- (100)-oriented GdVO4 surface (space group I4_1/amd, No. 141): r²SCAN surface energy 0.62 J/m2
- (10-10)-oriented Rb2BaPb2UO9 surface (space group P-3m1, No. 164): r²SCAN (remark: may be polar) surface energy 1.08 J/m2